DFT results

1. Mg3NiO4 (Pm-3m), temperature: 300, grain: 20: DFT (PBEsol) share of the heat-carrying phonons' scattering that is by four-phonon collisions at 300 K by the Boltzmann equation in PBEsol 8.1 %, free path beyond which half of the heat is carried at 300 K by the Boltzmann equation in PBEsol 148.7 nm
2. Zr2BS (P6_3/mmc): r²SCAN with the coupling to phonons Sommerfeld coefficient γ in r2SCAN, with any correction for spin-orbit coupling 5.04 mJ/(mol K²)
3. orthorhombic La2Ti2O7 (Cmc2_1): Meep, on r²SCAN with the gap of HSE06 efficiency of a flat lens's zone at 633 nm 39.4 %
4. Ti6Si2B (P-62m): r2SCAN meta-GGA product of λ and the phonons' mean square energy in r2SCAN, with any correction for spin-orbit coupling 224 meV², logarithmic mean energy of the phonons that couple in r2SCAN, with any correction for spin-orbit coupling 28.6 meV, depairing current density without defects 0.00 MA/cm²
5. Cs2SmF5 (Pnma): r²SCAN+rVV10 bulk modulus 40 GPa
6. Mg2GaSbN4 (Pmn2_1): DD-RSH-CAM with spin-orbit coupling calculated excess of the least direct gap over the band gap by DD-RSH-CAM 0.00 eV
7. Ca2Sn3O8 (C2/m): r2SCAN meta-GGA density 5.20 g/cm³, energy above competing phases 16 meV/atom, cohesive energy 5.13 eV/atom
8. Ca5Ga2As6 (Pbam), (120)-oriented surface: r²SCAN+rVV10 (remark: perhaps lowered by a distortion) surface energy 1.0 J/m²
9. BiAsS3 (P21/c): AMSET (on HSE06's bands) mobility of electrons in the photodiode 38.5 cm²/(V s), mobility of holes in the photodiode 13.6 cm²/(V s)
10. Cu2ZrGa (Fm-3m): r2SCAN meta-GGA bulk modulus 142 GPa
11. Ca3CdO4 (Cmmm): HSE06 hybrid DFT volume 14 Å³ per atom
12. ScHf2Ga3 (Amm2), (001) surface: r2SCAN meta-GGA surface energy 1.3 J/m²